Calculated properties

[r²SCAN] Zr2InS4 (P2/m, no. 10): net spin moment = 0.00 μB per atom
[r²SCAN] Ge2Te3 (P-31m, no. 162): bandwidth of hyperbolic dispersion = 0.00 eV, CIELAB chroma = 6, perceptual lightness L* = 69, CIELAB red–green component = 1, b* color value (+ yellow, − blue) = -6, minimum plasma frequency over polarization directions = 2.81 eV
[r²SCAN] Zr4Co2N (Fd-3m): largest site-resolved magnetic moment = 1.32 Bohr magnetons, spontaneous magnetization = 0.00 T, magnitude of the spin polarization at the Fermi level = 0.00 %, FM stabilisation energy against the most favourable competing order = -48 meV per magnetic atom
[r2SCAN, of the electrons alone, at long wavelengths] sodium indium tungstate (P2/c, no. 13): index of refraction = 2.000, linear birefringence = 0.238
[PBEsol] Ni3MgB (Pm-3m, no. 221): net spin moment = 0.00 μB per atom
[r2SCAN+rVV10] GaCdCuS3 (C2221, no. 20): bulk modulus B = 78 GPa
[HSE06] Ca5SrO6 (C2/m, no. 12): enthalpy of formation = -2.94 eV atom⁻¹
[TASK] ScMgCsSe3 (Cmcm, no. 63): calculated bandgap = 2.65 eV